Computed values

[DFT-r2SCAN] Sr3Ca3GeO8 in C2/m, +1.5% biaxial strain in the (001) plane: lowest optical phonon at the zone centre (negative if imaginary) = 71.76 cm⁻¹, mean electronic relative permittivity = 3.404, long-wavelength refractive index (mean over directions) = 1.845
[MACE-MPA-0 (machine-learned potential)] rhombohedral Sr₂BiSbO₆ in R3̄: lowest optical phonon at the zone centre (negative if imaginary) = 62.99 cm⁻¹
[DFT-r2SCAN] rhombohedral Ga₃AlAs₂Sb₂ in R3m: lowest optical phonon at the zone centre (negative if imaginary) = 42.18 cm⁻¹
[DFT-PBEsol] Cu3Au-type VPt₃, -1% uniaxial deformation along [111]: lowest optical phonon at the zone centre (negative if imaginary) = 113.6 cm⁻¹
[DFT-HSE06] CuGePO in R3m: lowest optical phonon at the zone centre (negative if imaginary) = 24.94 cm⁻¹
[DFT-PBEsol] monoclinic MgCu₂SiSeTe₃ in Cm, (001) biaxial strain, ε_∥ = +2.25%, ε_⊥ = 0: lowest optical phonon at the zone centre (negative if imaginary) = 50.15 cm⁻¹
[DFT-PBEsol] rhombohedral Mg₂Cu₃Bi in R3̄m: lowest optical phonon at the zone centre (negative if imaginary) = 56.37 cm⁻¹
[DFT-HSE06] rhombohedral Ca₂ScNbO₆ in R3̄: lowest optical phonon at the zone centre (negative if imaginary) = -95.93 cm⁻¹
[Stillinger-Weber (force field)] orthorhombic Cd₂ZnSSe₂ in Imm2: lowest optical phonon at the zone centre (negative if imaginary) = 90.89 cm⁻¹
[DFT-r2SCAN] SrGeV2O8 in C2/m: lowest optical phonon at the zone centre (negative if imaginary) = 50.13 cm⁻¹, mean electronic relative permittivity = 3.600, long-wavelength refractive index (mean over directions) = 1.897
[DFT-PBEsol] TiSe2 in Pbcn, -1.6% biaxial strain in the (001) plane: lowest optical phonon at the zone centre (negative if imaginary) = 70.40 cm⁻¹
[DFT-r2SCAN] tetragonal VNb₂Mn₃ in P4/mmm, lattice fixed to that of TaNb₂Mn₃: lowest optical phonon at the zone centre (negative if imaginary) = 100.1 cm⁻¹
[DFT-PBEsol] cubic RbKSe in F4̄3m: lowest optical phonon at the zone centre (negative if imaginary) = 96.74 cm⁻¹, mean electronic relative permittivity = 3.388, mean lattice thermal conductivity at 300 K = 1.412 W/(m K), mean lattice thermal conductivity at 300 K with a single isotope of each element = 1.418 W/(m K), long-wavelength refractive index (mean over directions) = 1.841, birefringence (extraordinary less ordinary index) = 0.000
[DFT-HSE06] cubic TaRuNiZn in F4̄3m: lowest optical phonon at the zone centre (negative if imaginary) = 171.4 cm⁻¹
[MACE-MPA-0 (machine-learned potential)] rhombohedral ZnIn₂SiO₆ in R3: lowest optical phonon at the zone centre (negative if imaginary) = 88.21 cm⁻¹
[rVV10] trigonal SeP₂O₆F₂ in P3̄: lowest optical phonon at the zone centre (negative if imaginary) = 46.80 cm⁻¹